Simulation summary

aqueous equilibrium [Cu(H2O)6]²⁺ + C10H12N2O8⁴⁻ ⇌ [Cu(C10H12N2O8)]²⁻ + 6 H2O, ligand, in any protonation state: ethylenediaminetetraacetate
functional: ωB97M-V/SMD//B3LYP-D4 with 12 explicit outer waters
remark: this method missed its lab check; the method's mean absolute error on like measurements is 1.8 log units
log K for binding at 25 °C: 31.4
standard molar Gibbs energy of reaction at 25 °C: -179.3 kJ mol⁻¹

[Pt(H2O)4]²⁺ + C3H4N2 ⇌ [Pt(C3H4N2)(H2O)3]²⁺ + H2O in water, ligand, in any protonation state: imidazole
functional: LC-ωPBE-D3(BJ)/SMD//B3LYP-D4 with no outer waters
remark: the same calculation in ωB97M-V/SMD missed its lab check; the method's mean absolute error on like measurements is 8.8 log units
log K for binding at 25 °C: 16.9

the aqueous equilibrium [Ga(H2O)6]³⁺ + C6H4N3⁻ ⇌ [Ga(C6H5N3)(OH)(H2O)4]²⁺ + H2O, ligand, in any protonation state: benzotriazole
functional: PBE0-D3(BJ)/SMD//B3LYP-D4 with 12 explicit outer waters
remark: the same calculation in ωB97M-V/SMD missed its lab check; the method's mean absolute error on like measurements is 2.2 log units
log K for binding at 25 °C: 5.3

ligand exchange reaction [La(H2O)9]³⁺ + C2H3O2⁻ → [La(C2H3O2)(H2O)8]²⁺ + H2O in water, ligand, in any protonation state: acetate
functional: PBE0-D3(BJ)/SMD//B3LYP-D4 with 12 explicit outer waters
remark: the same calculation in ωB97M-V/SMD missed its lab check; the method's mean absolute error on like measurements is 2.2 log units
log K for binding at 25 °C: 2.6